DFT results

the H adatom on Rh(211) at an initial EtCp coverage of 1.7 nm⁻² (simulation cell of 1.78 nm² in the surface plane) was studied in r²SCAN+rVV10//rev-vdW-DF2 (remark: the same calculation in rev-vdW-DF2 missed its lab check on clean surfaces; the slab's lower magnetic state isn't used), where its E_form (ref. H2(g)) equals -0.62 eV.
the CH2CHCH2–NiSi(010) adsorption system (nickel/silicon surface termination, Miller indices in the b < a < c setting) was studied in RPBE//rev-vdW-DF2 (remark: the same calculation in rev-vdW-DF2 missed its lab check), where its formation energy relative to CH4(g) and H2(g) equals 2.73 eV.
Within HISS, C_i point defect near the interface of a-HfO2 on a-InGaZn4O7 (1.1 Å into the amorphous InGaZn4O7 from interface 2, bonded to 3 O at charge +4, bonded to 1 In + 2 O at charge 0, Fermi level at the VBM of amorphous InGaZn4O7, against graphite) (remark: one site in one model; not converged with the cell's size; an unsure charge correction; its depth differs with its charge; not checked against measurements) is found to have an E_form(q = +4) of -11.70 eV.
a gallium vacancy near the interface of HfO2 with the (0001) surface of GaN (4.2 Å into the GaN from interface 2, the N face, (000-1), of GaN against HfO2, at a site bonded to 4 N, Fermi level at the VBM of GaN, against α-Ga) was studied in r²SCAN (remark: one site in one model; the defect moves or rebonds away from this site; not checked against measurements), where its E_form(q = +2) equals 6.62 eV and its E_form(q = +1) equals 7.29 eV.
an H atom in an interstitial position near the boundary between orthorhombic Hf0.5Zr0.5O2(100) and amorphous Al2O3 (2.1 Å into the amorphous Al2O3 from interface 2, bonded to 1 O at charge +1, bonded to 1 Al at charge -1, Fermi level at the VBM of orthorhombic Hf0.5Zr0.5O2, against H2 molecules) was studied in HSE (remark: one site in one model; not checked against measurements), where its E_form(q = +1) equals -3.30 eV, its E_form(q = 0) equals 2.44 eV and its E_form(q = -1) equals 4.60 eV.
Within optB88-vdW//rev-vdW-DF2, Zr(cyclo[C(CH2)CHCHCHCH])(MeCp) adsorbed on Al-terminated D023-ZrAl3(110) (remark: the same calculation in rev-vdW-DF2 missed its lab check) is found to have a formation energy, ΔE_form, using solid Zr, CH4 gas and H2 gas as references of 10.21 eV.
The neutral V_{Pd} defect in Pd2Si (palladium silicide) (#189) (chemical potentials bounded by the elemental phases or spontaneous vacancy formation, competing compounds not considered) was studied in optB86b-vdW on r²SCAN geometries (remark: not checked against measurements), where its E_f (Pd-rich) equals 1.64 eV and its E_f (Si-rich) equals 0.62 eV.
AlH(CH3) adsorbed on (110)-oriented, Al/Rh-terminated RhAl after prior adsorption of 7.9 CH3 per nm² (simulation cell of 1.01 nm² in the surface plane) was studied in optB88-vdW//rev-vdW-DF2 (remark: the same calculation in rev-vdW-DF2 missed its lab check on clean surfaces; the surface itself rearranges; the layer rearranges into a higher form than its reference, and a lower one may exist), where its formation energy relative to Al(s) and CH4(g) equals -0.07 eV.
Within HSE, indium on the hafnium site near the interface of a-HfO2 on a-InGa3Zn2O8 (site 1.4 Å deep on the a-HfO2 side of interface 2, coordinated by 6 O, E_F = E_VBM(a-InGa3Zn2O8), μ_In from tetragonal In and μ_Hf from hcp Hf) (remark: one site in one model; not converged with the cell's size; a hybrid's energy for a metal is a doubtful reference; not checked against measurements) is found to have an E_form(q = +1) of 6.43 eV.
Within HISS, F on O's site in amorphous Ga-Zn oxide (Ga:Zn = 1:2) (at an O site originally bonded to Ga at 1.77 Å, Zn at 1.90 Å, Zn at 1.96 Å, Fermi level at the conduction band minimum, against ½F2 and ½O2) (remark: a learned potential made the glass; not checked against measurements; one site in one model; the ion has left its site, so it's more like an interstitial near a neutral vacancy) is found to have an E_form, charge state -1 of 0.14 eV.
a silicon vacancy close to the Si(111)/SiO2 interface (0.7 Å into the Si from interface 2, at a site bonded to 1 O + 3 Si, Fermi level at the VBM of Si, against Si) was studied in r²SCAN (remark: one site in one model; not converged with the cell's size; not checked against measurements), where its E_form(q = 0) equals 3.28 eV.
a near-interface interstitial O atom in the Al2SiO5-on-GaN(0001) stack (1.3 Å into the amorphous Al2SiO5 from interface 2, the N face, (000-1), of GaN against Al2SiO5, bonded to 2 Al + 1 Si at charge +2, bonded to 3 Al at charge -2, Fermi level at the VBM of GaN, against O2 molecules) was studied in HISS (remark: one site in one model; its depth differs with its charge; not checked against measurements), where its E_form(q = -1) equals 2.68 eV.
SiH3SiH2/NbSi2(10-12) (Si termination, CH3O precoverage 7.8 nm⁻²) (simulation cell of 1.53 nm² in the surface plane) was studied in r²SCAN+rVV10//rev-vdW-DF2 (remark: the same calculation in rev-vdW-DF2 missed its lab check on clean surfaces; the surface itself rearranges; an adsorbed state may be short-lived), where its formation energy relative to SiH4(g) and H2(g) equals 0.71 eV.
an O atom in an interstitial position near the boundary between orthorhombic Hf0.5Zr0.5O2(100) and amorphous SiO2 (1.2 Å into the amorphous SiO2 from interface 1, bonded to 1 O + 1 Si at charge +2, bonded to 1 Hf + 1 Si at charge -2, Fermi level at the VBM of orthorhombic Hf0.5Zr0.5O2, against O2 molecules) was studied in HSE (remark: one site in one model; includes a wider rearrangement of the stack; the defect moves or rebonds away from this site; its depth differs with its charge; not checked against measurements), where its E_form(q = +1) equals -0.83 eV.
an H atom in an interstitial position near the boundary between orthorhombic HfO2(100) and amorphous SiO2 (1.5 Å into the amorphous SiO2 from interface 2, bonded to 1 O at charge +1, bonded to 1 Hf + 1 Si at charge -1, Fermi level at the VBM of orthorhombic HfO2, against H2 molecules) was studied in r²SCAN (remark: one site in one model; not checked against measurements), where its E_form(q = +1) equals -3.43 eV.
Within r²SCAN+rVV10//rev-vdW-DF2, Ir(CH3C(O)CHC(CH2)O)(CO)2 adsorbed on the Ir(100) surface (remark: the same calculation in rev-vdW-DF2 missed its lab check) is found to have an E_form using solid Ir and CH4, H2O and H2 gases as references of 6.63 eV.